Simulation summary

At the r2SCAN level, Te-site-doped CdTe (F-43m) with 4.5×10²⁰ Br atoms per cm³ (3.12% of that sublattice) (periodically arranged neutral impurities, cell dimensions from r2SCAN+rVV10 for the undoped crystal, no spin-orbit interaction) (remark: not checked against measurements) shows a number of free electrons per dopant of 1.
At the LAK on r2SCAN geometries level, crystalline AlP (F-43m) containing 6.25 S_P impurities per hundred P sites (1.5×10²¹ cm⁻³) (periodic charge-neutral doping, pristine r2SCAN lattice constants, SOC not included) (remark: not checked against measurements) shows a number of free electrons per dopant of 1.
According to HSE06 on r2SCAN geometries, niobium-doped cubic SrTiO₃ (space group Pm-3m), 6.25% Ti-site substitution, 1.0×10²¹ cm⁻³ (periodic charge-neutral doping, pristine r2SCAN lattice constants, SOC not included) (remark: not checked against measurements; forms that distort the whole host were lower) has a number of free electrons per dopant of 1.
According to r2SCAN, As-site-doped BAs (F-43m) with 5.7×10²⁰ Te atoms per cm³ (1.56% of that sublattice) (periodic charge-neutral doping, pristine r2SCAN lattice constants, SOC not included) (remark: not checked against measurements) has a number of free electrons per dopant of 1.
According to LAK on r2SCAN geometries, Sc-doped InGaZnO₄ (R3m, 6.25% of Zn sites, 7.7×10²⁰ cm⁻³) (crystalline, Ga and Zn in distinct layers, ordered neutral dopants, lattice constants fixed at pristine r2SCAN values, SOC neglected) (remark: not checked against measurements) has a number of free electrons per dopant of 1.
At the TASK on r2SCAN geometries level, InGaZnO₄:Ce (R3m, 11.1% substitution on the Zn site, [Ce] = 1.4×10²¹ cm⁻³) (crystalline, Ga and Zn in distinct layers, ordered neutral dopants, lattice constants fixed at pristine r2SCAN values, SOC neglected) (remark: not checked against measurements; one dopant per cell can't show mixed charge states) shows a number of free electrons per dopant of 1.
According to TASK on r2SCAN geometries, W-doped InGaZnO₄ (R3m, 4% of In sites, 4.9×10²⁰ cm⁻³) (Ga and Zn in separate layers, periodic neutral dopants, undoped r2SCAN lattice, site symmetry 3m, no SOC) (remark: not checked against measurements; one dopant per cell can't show mixed charge states; dopant states pin the Fermi level, so the carrier count is an estimate) has a number of free electrons per dopant of 0.31.
At the TASK on r2SCAN geometries level, P-4m2 GaAlAs₂ doped with 1.4×10²¹ cm⁻³ Si (12.5% of the Ga sites) (ordered alloy, neutral dopants in a periodic supercell, undoped r2SCAN lattice parameters, without SOC) (remark: not checked against measurements) shows a number of free electrons per dopant of 1.
According to HSE06 on r2SCAN geometries, Pmc21 MgZnO₂ doped with 2.6×10^21 cm^-3 Ga on Mg sites (12.5% substitution) (ordered alloy, neutral dopants in a periodic supercell, undoped r2SCAN lattice parameters, without SOC) (remark: not checked against measurements) has a number of free electrons per dopant of 1 and a calculated band gap of the undoped host of 3.845 eV.